Computed values

When antifluorite Li₂Se is calculated with PBEsol, the electron effective mass is 0.37 m_e. When Pb₂MgS₂Se (P3̄m1) is calculated with PBEsol (remark: doubtful: the gap is so narrow that the bands may be inverted), the electron effective mass is 0.25 m_e. We ran PBE on rutile SnO₂ and found that its electron effective mass is 0.17 m_e. As measured, it has an electron mass of 0.3 m_e (density-of-states). When zinc blende BP (F4̄3m) (at 10 GPa) is calculated with PBE, the electron effective mass is 0.31 m_e. Experimentally, BP (zincblende, F-43m) at ambient pressure has an electron mass of 0.67 m_e (300 K). We ran GLLB-SC on CdZn₂S₃ (I4̄m2) and found that its electron effective mass is 0.19 m_e. When 3R-AgInO₂ (-0.5% equibiaxial strain in (0001)) is calculated with SCAN, the electron effective mass is 0.32 m_e. We ran SCAN on α-quartz SiO2 (P3221) and found that its electron effective mass is 0.49 m_e. When SiO2 (amorphous) is measured, the electron mass is 0.5 m_e (film, tunnelling effective mass, thermally grown thin oxide, Fowler-Nordheim tunnelling). When zinc-blende CdTe (F-43m) is calculated with PBEsol, the electron effective mass is 0.05 m_e. As measured, it has an electron mass of 0.096 m_e (298 K, density-of-states). When NaCl-type SrSe (uniaxially strained by -0.75% along [001]) is calculated with MS2 (remark: doubtful), the electron effective mass is 0.40 m_e. When ScInYN₃ (P3m1) is calculated with PBEsol, the electron effective mass is 0.47 m_e. We ran PBE+SOC on zinc blende BeTe and found that its electron effective mass is 0.36 m_e. We ran r2SCAN+D4 on InAlPAs (Pmm2) (-1% biaxial strain in the (001) plane) and found that its electron effective mass is 0.30 m_e. We ran SCAN on Ba₄Se₃O (Pm3̄m) and found that its electron effective mass is 0.40 m_e. When rhombohedral Al₄C₃ (R3̄m) (at 10 GPa) is calculated with PBEsol, the electron effective mass is 0.34 m_e. When w-BN (P63mc) is calculated with AM05, the electron effective mass is 0.41 m_e. When B1 CaSe (at 3 GPa) is calculated with PBEsol, the electron effective mass is 0.35 m_e. When AlN (-1% equibiaxial strain in (0001)) is calculated with WC, the electron effective mass is 0.30 m_e. When zinc-blende AlAs (F-43m) (-3% uniaxial strain along [111]) is calculated with PBEsol, the electron effective mass is 0.31 m_e. In the lab, unstrained AlAs (F-43m) shows an electron mass of 0.71 m_e (density-of-states, X minimum). We ran SCAN on ordered Sc₀.₅In₀.₅N (P4/nmm) and found that its electron effective mass is 0.35 m_e. We ran PBEsol on GaP and found that its electron effective mass is 0.31 m_e. In experiments on it, the electron mass is 0.35 m_e (zincblende). We ran LDA on Rb₃NbO₈ (I4̄2m) and found that its electron effective mass is 1.80 m_e. We ran PBEsol+D3(BJ) on T2-MgAl₂C₂ and found that its electron effective mass is 0.36 m_e. We ran r2SCAN on NaPCO (R3m) and found that its electron effective mass is 1.42 m_e. When cubic K₃Sb is calculated with r2SCAN, the electron effective mass is 0.16 m_e.